* CsSiS3 in P-1, -0.75% uniaxial strain along [100]: r2SCAN meta-GGA lowest zone-center optical phonon frequency (negative if imaginary) 52.57 cm^-1, mean high-frequency relative permittivity 4.240, directionally averaged long-wavelength refractive index 2.059
* Ag2SbAlS4 in I-4: r2SCAN meta-GGA mean high-frequency relative permittivity 7.214, directionally averaged long-wavelength refractive index 2.686
* TiTa2Nb3C3 in R3: MACE-MPA-0 (machine-learned potential) (remark: doubtful: the cell is unstable against strain in DFT) K0 233 GPa
* trigonal Cs2LiGaCl6 in P-3m1: DFT (PBEsol) conduction-band effective mass 0.75 mₑ
* tetragonal TaNiIr2 in I-4m2: HSE06 hybrid DFT (remark: without LO-TO splitting) highest-frequency Γ mode without LO–TO splitting 195 cm^-1
* orthorhombic ordered In0.5Ga0.5BSb2 in Amm2: DFT (PBEsol) volume 24.1 Å³/atom
* orthorhombic YIn2GaN4 in Pmm2: HSE06 hybrid DFT lowest zone-center optical phonon frequency (negative if imaginary) 96.86 cm^-1
* monoclinic Ca2N2S in C2/c, +1.6% [010] uniaxial strain, lateral dimensions fixed: HSE06 hybrid DFT strain energy 0.892 meV/atom, uniaxial stress (+ tensile, − compressive) 1.009 GPa